DFT results

When the ligand transfer F* + Sn(CH3)4 → CH3* + SnF(CH3)3, which hands CH3 to a top Hf atom (originally bonded to 6 F) on (100) HfF4 (1.52 nm² cell) is calculated with RPBE//r2SCAN+rVV10 (remark: r2SCAN+rVV10 missed its lab check on barriers), the activation energy E_a, referenced to the adsorbed state is 0.57 eV, the energy of the transition state relative to the isolated reactants is 1.22 eV and the backward barrier from the adsorbed product state is 0.38 eV.

When the point defect Se_F in rhombohedral aluminium fluoride is calculated with DFT-r2SCAN, the local magnetic moment on the Se atom in charge state +4, within its PAW sphere is 0.54 μB and the local magnetic moment on the Se atom in charge state 0, within its PAW sphere is 0.56 μB.

We ran RPBE at r2SCAN's lattice on the (Si_B–V_B) defect complex in cubic boron nitride (charge 0, Cs symmetry, atom: the defect's Si, with 4 N as neighbours) and found that its Einstein frequency along the stiffest axis (all other atoms fixed) is 713 cm-1.

We ran DFT-HSE06 on the (Mn_Ga–V_N) defect complex in gallium(III) nitride (GaN) (net spin 4 μB at charge +3 and 3 μB at charge +2) (remark: such values missed their lab check) and found that its full width at half maximum of the emission band at 0 K for electron capture at charge +3 is 0.37 eV.

When the wet-etch step in which aqueous H3O⁺ breaks the Si-Br bond of Si(SiH3)3-Br (a model cluster for silicon previously etched with a halogen) by acid hydrolysis (4 further explicit waters, etchant at 1 mol/L, associative path) is calculated with r2SCAN-D4/SMD//B3LYP-D4 (remark: this method missed its lab check; the change with temperature is unreliable; rough, as its top isn't a saddle; probably too high, as the hydronium must stay beside the bond), the log10 of the Eyring rate constant per bond (s⁻¹) at 80 °C and 1 M etchant is 3.4 and the log10 of the Eyring rate constant per bond (s⁻¹) at 160 °C and 1 M etchant is 3.4.

We ran rev-vdW-DF2 on the dissociation of adsorbed N2H4 into 2 adsorbed NH2 on Rh(111) at a Cp precoverage of 1.9 nm⁻² (1.57 nm² cell) (remark: this method missed its lab check on clean surfaces' barriers) and found that its E_TS − E_IS, with the adsorbed reactant as initial state is 0.41 eV and its E_TS − E(separately adsorbed products) is 1.73 eV.

When subsurface interstitial P under the Ru(10-11) surface (1.5 P atoms/nm², most stable site 2.15 to 4.3 Å deep) is calculated with rev-vdW-DF2 (remark: metastable, as a structure with a displaced host atom lies over 1 eV lower), the P vibrational frequency (lowest of three modes, frozen lattice) is 443 cm-1, the median of the three phosphorus vibration frequencies in the rigid-lattice approximation is 470 cm-1 and the vibrational wavenumber of P in the frozen host (highest of its three modes) is 511 cm-1.

We ran r2SCAN+rVV10 on a surface O atom (bonded to 2 Al; 2.8 Å below the adsorbate-free surface's top heavy atom) beside intact adsorbed RuCp2 on pristine surface of amorphous Al2O3 (coverage 0.90 per nm²) (remark: one small patch, and a learned potential made the glass; a bond of the surface opens) and found that its bonded O–Al distance is 1.72 Å.

When the band of the Si-H stretch of SiH bonded to two Ge and Si (2 modes per cell) at the reacting site before the step H* + H* → H2(g) (at the two atoms of one dimer (Si-H and Si-H)) on otherwise clean Si0.25Ge0.75(001)-2×1 (2.5 nm² cell) is calculated with DFT-PBEsol, the average interatomic distance in the bonds that stretch is 1.507 Å.

We ran DFT-HSE06 on the (B_C–Be_Si) defect complex in 4H-silicon carbide (4H polytype, charge -2, spin 1/2, on the hexagonal site of Si and the quasi-cubic site of C, about Cs symmetry, nucleus: Si with 3 C at 1.89 to 1.91 Å and 1 B at 1.91 Å, 1.91 Å from the atom with the most spin, mean of 2 alike) and found that its spin density integrated over the atom's Voronoi cell is 0.020 electrons, its s contribution to the site's PAW-sphere spin magnetisation is -0.002 electrons, its atomic p spin population ρ_p (PAW sphere) is -0.002 electrons and its integrated d spin density inside the atomic PAW sphere is 0.009 electrons.

We ran PBE0-D3(BJ)//ωB97X-D3(BJ) on gas-phase abstraction from Ti(CH3)Cl3 by atomic chlorine to form Ti(CH2)Cl3 and HCl (remark: the same calculation in ωB97M-V missed its lab check on transition metals' reaction enthalpies) and found that its enthalpy change of the reaction at 298 K is -19.9 kJ mol⁻¹.

We ran DD-PBE0 on HSE06 geometries on the (Si_La–V_O) defect complex in hexagonal lanthana (space group #164) (charge 0, spin 1/2, on the O site with 4 La at a mean 2.39 Å, about Cs symmetry, nucleus: La with 6 O at 2.38 to 2.76 Å, with the most spin, mean of 2 alike) (remark: this charge is never the stable one) and found that its spin density integrated over the atom's Voronoi cell is 0.185 electrons.